DFT results

We ran DD-PBE0 on HSE06 geometries on the N–N complex (N_O–N_O) in monoclinic ZrO2 (charge +1, spin 1/2, on the O site with 3 Zr at a mean 2.09 Å and the O site with 3 Zr at a mean 2.09 Å, about C1 symmetry, nucleus: Zr with 6 O at 2.06 to 2.29 Å and 1 N at 2.21 Å, 2.21 Å from the atom with the most spin) (remark: the isotropic part lacks core polarization) and found that its Zr-91 spin-dipolar hyperfine constant A_dip (A∥ = A_iso + 2A_dip) is -0.99 MHz.